Calculated properties

We ran DFT-HSE06 on Ti substituting for Zn in zinc-blende ZnSe (net spin moment: 1 μB for charge +1, 2 μB for charge 0) and found that its mass-weighted atomic displacement between the relaxed +1 and 0 charge states is 2.14 amu^½ Å and its maximum atomic displacement between charge states +1 and 0 is 0.08 Å.

We ran DFT-HSE06 on the Sb_Si defect near the polar-face SiO2/4H-SiC interface (SiO2 on carbon-face (000-1) 4H-SiC, site in the SiC 1.3 Å away from interface 2, with 4 nearest-neighbour C) (remark: one site in one model; includes a wider rearrangement of the stack; not converged with the cell's size; this method missed its lab check; includes rebonding) and found that its ΔQ between the relaxed geometries of charge states +1 and -1 is 11.4 amu^½ Å.

We ran DD-r2SCAN on C substituting for O in rock-salt magnesium oxide (net spin moment: 0 μB for charge +6, 1 μB for charge +5) (remark: it has rearranged away from the named sites; one charge is never the lowest (negative U); an unsure charge correction) and found that its mass-weighted atomic displacement between the relaxed +6 and +5 charge states is 1.96 amu^½ Å and its maximum atomic displacement between charge states +6 and +5 is 0.22 Å.

We ran DFT-HSE06 on In on Ga's site next to interstitial N in wurtzite GaN in P63mc (net spin 1 μB at charge 0 and 0 μB at charge -1) (remark: the pair isn't bound at some charges) and found that its mass-weighted atomic displacement between the relaxed 0 and -1 charge states is 2.51 amu^½ Å and its maximum atomic displacement between charge states 0 and -1 is 0.23 Å.

We ran DFT-r2SCAN on N substituting for O in θ-alumina (O site in a shell of 3 Al, mean radius 1.79 Å, charge states 0 and -1 with net moments of 1 μB and 0 μB respectively, the -1 state being metastable) and found that its mass-weighted atomic displacement between the relaxed 0 and -1 charge states is 1.32 amu^½ Å and its maximum atomic displacement between charge states 0 and -1 is 0.15 Å.

When the complex formed by the O vacancy and La substituting for Zr in HZO (HfZrO4) in Pc, No. 7 (1Hf+2Zr-coordinated O site (mean 2.11 Å), net spin polarization 0 μB in the -1 charge state and 1 μB in the -2 charge state) is calculated with DFT-HSE06 (remark: one charge is never the lowest (negative U)), the mass-weighted atomic displacement between the relaxed -1 and -2 charge states is 2.26 amu^½ Å and the maximum atomic displacement between charge states -1 and -2 is 0.12 Å.

When N on O's site next to a vacancy of O in beta-Ga2O3 in C2/m (on the O site with 4 Ga neighbours at a mean 2.01 Å and the O site with 3 Ga neighbours at a mean 1.87 Å, net spin 0 μB at charge +3 and 1 μB at charge +2) is calculated with DD-r2SCAN (remark: the pair isn't bound at some charges), the mass-weighted atomic displacement between the relaxed +3 and +2 charge states is 4.34 amu^½ Å and the maximum atomic displacement between charge states +3 and +2 is 0.58 Å.

When the complex formed by the Al vacancy and Si substituting for Al in 2H-aluminum nitride (total magnetic moment 1 μB for q = -1 and 0 μB for q = -2, metastable configuration at q = -1) is calculated with DD-r2SCAN, the mass-weighted atomic displacement between the relaxed -1 and -2 charge states is 1.32 amu^½ Å and the maximum atomic displacement between charge states -1 and -2 is 0.13 Å.

We ran HISS on C substituting for B in c-boron nitride (net spin moment: 0 μB for charge +1, 1 μB for charge 0) (remark: one charge is never the lowest (negative U)) and found that its mass-weighted atomic displacement between the relaxed +1 and 0 charge states is 1.71 amu^½ Å and its maximum atomic displacement between charge states +1 and 0 is 0.31 Å.

We ran DD-r2SCAN on interstitial Ru in 4H-SiC in P63mc (net spin 1 μB at charge +1 and 0 μB at charge 0, in a metastable form at charge 0) (remark: one charge is never the lowest (negative U)) and found that its mass-weighted atomic displacement between the relaxed +1 and 0 charge states is 3.58 amu^½ Å and its maximum atomic displacement between charge states +1 and 0 is 0.31 Å.

When the complex formed by a substitutional Te dopant and a substitutional Sn dopant in diamond cubic silicon (net spin moment: 1 μB for charge +1, 0 μB for charge 0) is calculated with DFT-r2SCAN (remark: depends on the cell's size), the mass-weighted atomic displacement between the relaxed +1 and 0 charge states is 0.33 amu^½ Å and the maximum atomic displacement between charge states +1 and 0 is 0.02 Å.

We ran DFT-HSE06 on the complex formed by a substitutional In dopant and a substitutional In dopant in alpha-germanium (net spin moment: 1 μB for charge -1, 0 μB for charge -2) (remark: the pair isn't bound at some charges) and found that its mass-weighted atomic displacement between the relaxed -1 and -2 charge states is 2.33 amu^½ Å and its maximum atomic displacement between charge states -1 and -2 is 0.08 Å.

We ran DFT-r2SCAN on Sb on Zn's site in wurtzite ZnO in P63mc (net spin 0 μB at charge +3 and 1 μB at charge +2, in a metastable form at charge +2) (remark: one charge is never the lowest (negative U)) and found that its mass-weighted atomic displacement between the relaxed +3 and +2 charge states is 1.63 amu^½ Å and its maximum atomic displacement between charge states +3 and +2 is 0.15 Å.

We ran DFT-r2SCAN on the P vacancy in cubic gallium phosphide (net spin moment: 1 μB for charge +2, 0 μB for charge +1) (remark: one charge is never the lowest (negative U); one charge would lose its carrier to a band) and found that its mass-weighted atomic displacement between the relaxed +2 and +1 charge states is 6.56 amu^½ Å and its maximum atomic displacement between charge states +2 and +1 is 0.51 Å.

We ran HISS on the complex formed by the Ge vacancy and C substituting for Si in zinc-blende SiGe (ordered-alloy cell, N↑ − N↓ equivalent to 0 μB with defect charge 0 and 1 μB with defect charge -1) (remark: the same atoms are lower as another defect; the spin is unsure; may be a broken-symmetry spin state) and found that its mass-weighted atomic displacement between the relaxed 0 and -1 charge states is 5.54 amu^½ Å and its maximum atomic displacement between charge states 0 and -1 is 0.51 Å.

When the complex formed by the As vacancy and C substituting for As in zinc-blende gallium arsenide (net spin moment: 0 μB for charge +2, 1 μB for charge +1) is calculated with HISS (remark: one charge is never the lowest (negative U)), the mass-weighted atomic displacement between the relaxed +2 and +1 charge states is 5.23 amu^½ Å and the maximum atomic displacement between charge states +2 and +1 is 0.54 Å.